Calculated properties

bare Pt(111) slab, H2 adsorbed, lateral cell area: 1.07 nm² | r2SCAN+rVV10 (remark: its electronic state is in doubt) | change in surface dipole moment per simulation cell upon adsorption (positive when its positive end faces outward) 0.04 e Å | work-function shift on adsorption -0.06 eV | shift in the adsorption energy due to zero-point vibrations 0.02 eV | entropy of adsorption in the harmonic approximation at 250 °C and 1 bar -40 J/(mol K)
a-InGaO (In:Ga = 2:1), O atom (of those within 4 Å) whose 1s level changes most at an O vacancy (charge 0) | LAK ΔSCF on r2SCAN geometries (remark: not checked against measurements; a learned potential made the glass; some sites may ionize in a larger cell; some sites include a lasting rearrangement of the glass) | avg. ΔBE(O 1s) (6 sites, vs. mean O BE of the defect-free film) 0.06 eV | O 1s chemical shift with respect to the average O 1s binding energy in the defect-free film, lowest of 6 sites -0.66 eV | O 1s core-level binding energy shift relative to the O average in the defect-free film (maximum over 6 sites) 0.87 eV | 1σ spread of the O 1s core-level binding-energy shift over 6 sites 0.58 eV
reaction Al(CH3CH(CH2)CH3)(Cp)* → Al(Cp)* + CH3CH(CH2)CH3* on Al-terminated θ-CuAl2(001) | r2SCAN+rVV10//rev-vdW-DF2 (remark: this method puts whole depositions too far uphill; a bond is so stretched that an adsorbate may be little more than its pieces) | surface reaction energy ΔE, each adsorbate in its own cell 0.04 eV
elemental silicon, interstitial Cd atom, charge +1, spin 1/2, about Td symmetry, nucleus: Cd with 10 Si at 2.53 to 2.80 Å, part of the defect and with the most spin | hybrid DFT (HSE06) (remark: this charge is never the stable one; probably depends on the cell's size; the isotropic part lacks core polarization) | principal ¹¹¹Cd hyperfine value (smallest in size) -3663 MHz | principal ¹¹¹Cd hyperfine value (middle in size) -3663 MHz | principal ¹¹¹Cd hyperfine value (largest in size) -3663 MHz
rutile SnO2 (P42/mnm), V on Sn's site, charge +1, no free-carrier scattering, 1e20 defects/cm³, averaged over directions | PBEsol (partly with r2SCAN force constants) + T-matrix and Boltzmann transport (remark: the same calculation in r2SCAN missed its lab check on dopants that give free carriers; the defect's scattering is probably a little low; the change in the bonds probably reaches beyond the atoms calculated) | lattice thermal conductivity (LTC) at T = 200 K 43.8 W/(m·K) | lattice thermal conductivity (LTC) at T = 400 K 22.2 W/(m·K) | lattice thermal conductivity (LTC) at T = 600 K 14.8 W/(m·K)
perovskite LaYbO3, stress-free, space group Pnma, pseudocubic axes a ≤ b ≤ c | r2SCAN+rVV10 (remark: not checked against measurements) | mean interoctahedral B–X–B bond angle 142.2 deg | maximum deviation from 90° of the angles between lattice vectors 1.8 deg
the reaction CHCCH* → CHC* + CH* on N/Ti-terminated TiN(100) | RPBE//rev-vdW-DF2 | transition-state energy relative to the adsorbed reactant 2.11 eV
elemental ruthenium (P6_3/mmc), step edge parallel to [0001] between (10-10) terraces, one-layer step derived from non-reconstructed vicinal (6-1-50), 14.8 Å terraces capped by a narrowly spaced plane pair, energetically preferred edge termination at the PBEsol level, its lowest-coordination site being Ru with 7 nearest neighbors | r2SCAN+rVV10 on rescaled PBEsol geometries (remark: run without spin, though a magnetic state lies lower; such dipoles came out smaller than the few measured ones) | dipole moment per step-edge period μ_step (positive for a work function decrease) 0.231 D
a free-standing (11-20) film of 4 cation layers cut from α (corundum, R-3c) Al2O3, indexed on a 4.8 × 4.8 × 13.0 Å cell, bare | r2SCAN+rVV10 (remark: not checked against measurements) | mean surface M–(μ_2-O) bond distance 1.72 Å | mean QTAIM charge of surface O with 2 nearest-neighbour cations -1.62 e | mean surface M–(μ_3-O) bond distance 1.84 Å | mean QTAIM charge of surface O with 3 nearest-neighbour cations -1.65 e | mean surface M–(μ_4-O) bond distance 1.96 Å | mean QTAIM charge of surface O with 4 nearest-neighbour cations -1.68 e
Cl-covered Si(001)-2×1, reaction AsH3(g) + Cl* → AsH2* + HCl(g) (exchange with a surface group; the two bonds swap partners) at a surface Ge atom next to Ge, 2.36 nm² cell | transition-state theory on RPBE//r2SCAN+rVV10 (remark: not checked against measurements) | log10(rate/s⁻¹) per free site from the gas at 1 Torr, 400 °C -10.4 | log10(rate/s⁻¹) per free site from the gas at 1 Torr, 600 °C -7.4 | log10(rate/s⁻¹) per free site from the gas at 1 Torr, 800 °C -5.5 | log10(rate/s⁻¹) per free site from the gas at 1 Torr, 1000 °C -4.2
the gas-phase reaction SiI4 + HF → SiFI3 + HI | ωB97M(2)//PBE0-D3(BJ) (remark: not checked against measurements; the barrier from the reactants' complex may be much higher) | single-step enthalpy barrier at 298 K from separated reactants 129.3 kJ/mol
B2 nickel monoaluminide, Pd dopant on a Ni site | DFT (PBEsol) (remark: not checked against measurements) | ΔEf at a hydrostatic volume change ΔV/V0 = -1.5% 86 meV | ΔEf at a hydrostatic volume change ΔV/V0 = +1.5% -82 meV | formation energy shift under -2% in-plane biaxial strain on (001) 83 meV | formation energy shift under +2% in-plane biaxial strain on (001) -72 meV | change in defect formation energy at -1% strain under uniaxial stress along [100] 12 meV | change in defect formation energy at +1% strain under uniaxial stress along [100] -12 meV